First-principles data

Experimentally, K2Ag2GeSe4 (orthorhombic) has a band gap of 2.0 eV. At the hybrid DFT (HSE06) level, orthorhombic K₂Ag₂GeSe₄ (space group Fddd, #70) shows a theoretical energy band gap of 2.17 eV. According to HSE12s+SOC, a (001) slab of monoclinic SrGeN₂ (space group P2₁/c, #14) (7.9 Å thick) has a theoretical energy band gap of 2.39 eV. According to DFT-PBEsol, a (0001) slab of trigonal Sr₃As₂ (space group P3̄m1, #164) (6.7 Å thick) has a theoretical energy band gap of 1.06 eV. According to DFT (r2SCAN), a (112̄0) slab of hexagonal CaYPt₄Sn₂ (space group P6̄m2, #187) (11.3 Å thick) has a theoretical energy band gap of 0.00 eV. At the BLYP+D3(BJ) level, a thin film exposing the (100) face of KAuBr₃ (thickness: approx. 11 Å, indexing: ordered cell, substitution: Cl for outermost Br) shows a theoretical energy band gap of 0.39 eV. At the hybrid DFT (HSE06) level, Cu3Si (space group Pm-3m) shows a theoretical energy band gap of 0.00 eV. According to HSE12s, a (101̄0) slab of hexagonal Ni₆Ge₂Si (space group P6̄2m, #189) (11.1 Å thick) has a theoretical energy band gap of 0.00 eV. At the HSE12s+SOC level, the (110) surface of Ta4WMo (space group P4/mmm) (6.8 Å film) shows a theoretical energy band gap of 0.00 eV.